At the HSE06 level, substitutional platinum ($\mathrm{Pt_{Si}}$) in diamond cubic Si (in its lowest form at each charge) (remark: a charge isn't stable at this strain) shows a (+2/+1) transition level above the valence band maximum under -2% biaxial (001) in-plane strain, for the lowest-energy orientation of -0.192 eV, a (+2/+1) transition level above the valence band maximum under +2% biaxial (001) in-plane strain, for the lowest-energy orientation of -0.168 eV, an ε(+2/+1) − E$_{VBM}$ for the lowest-energy orientation under [110] uniaxial stress at -1% strain of -0.043 eV and an ε(+2/+1) − E$_{VBM}$ for the lowest-energy orientation under [110] uniaxial stress at +1% strain of -0.040 eV.